{"compound": "C10H8I2N2Pd", "space_group": "C2/c, #15", "method": "r²SCAN+rVV10 shifted to the HSE06 gap", "static index of refraction (electronic only)": 2.09, "optical permittivity ε_opt": 4.35, "real part of the complex refractive index at 589 nm": 2.24, "optical anisotropy Δn in the long-wavelength limit": 0.548, "birefringence Δn at 589 nm": 0.667, "direct-transition absorption onset at α = 1 × 10⁴ cm⁻¹ [eV]": 2.77}
{"compound": "Li4Hf3S8", "space_group": "R-3m, #166", "method": "r²SCAN shifted to the HSE06 gap", "static index of refraction (electronic only)": 2.48, "optical permittivity ε_opt": 6.16, "real part of the complex refractive index at 589 nm": 2.78, "optical anisotropy Δn in the long-wavelength limit": 0.244, "birefringence Δn at 589 nm": 0.472, "direct-transition absorption onset at α = 1 × 10⁴ cm⁻¹ [eV]": 2.21}
{"compound": "Rb2KMg2Cl7", "space_group": "I4/mmm", "method": "r²SCAN+rVV10 shifted to the HSE06 gap", "static index of refraction (electronic only)": 1.64, "optical permittivity ε_opt": 2.70, "real part of the complex refractive index at 589 nm": 1.66, "optical anisotropy Δn in the long-wavelength limit": 0.001, "birefringence Δn at 589 nm": 0.001, "Abbe number (νd)": 51}
{"compound": "Mg3As2", "space_group": "P4_2/nmc, #137", "method": "r²SCAN shifted to the HSE06 gap", "static index of refraction (electronic only)": 2.69, "optical permittivity ε_opt": 7.24, "real part of the complex refractive index at 589 nm": 3.02, "optical anisotropy Δn in the long-wavelength limit": 0.011, "birefringence Δn at 589 nm": 0.023, "direct-transition absorption onset at α = 1 × 10⁴ cm⁻¹ [eV]": 2.25}
{"compound": "ZrH2Te", "space_group": "R3m, #160", "method": "r²SCAN shifted to the HSE06 gap", "static index of refraction (electronic only)": 4.15, "optical permittivity ε_opt": 17.3, "real part of the complex refractive index at 589 nm": 3.38, "optical anisotropy Δn in the long-wavelength limit": 0.759, "birefringence Δn at 589 nm": 0.862, "direct-transition absorption onset at α = 1 × 10⁴ cm⁻¹ [eV]": 1.13}
{"compound": "CsK2CrF6", "space_group": "P2_1/c, #14", "method": "r²SCAN+U shifted to the HSE06 gap", "static index of refraction (electronic only)": 1.45, "optical permittivity ε_opt": 2.12, "real part of the complex refractive index at 589 nm": 1.46, "optical anisotropy Δn in the long-wavelength limit": 0.006, "birefringence Δn at 589 nm": 0.006, "Abbe number (νd)": 82}
{"compound": "FrYMnSe3", "space_group": "Cmcm, #63", "method": "r²SCAN+rVV10 shifted to the HSE06 gap", "static index of refraction (electronic only)": 2.27, "optical permittivity ε_opt": 5.13, "real part of the complex refractive index at 589 nm": 2.40, "optical anisotropy Δn in the long-wavelength limit": 0.158, "birefringence Δn at 589 nm": 0.228, "Abbe number (νd)": 11}
{"compound": "C14H10N4O6Zn", "space_group": "P-1, #2", "method": "r²SCAN+rVV10 shifted to the HSE06 gap", "static index of refraction (electronic only)": 1.75, "optical permittivity ε_opt": 3.05, "real part of the complex refractive index at 589 nm": 1.79, "optical anisotropy Δn in the long-wavelength limit": 0.524, "birefringence Δn at 589 nm": 0.581, "Abbe number (νd)": 25}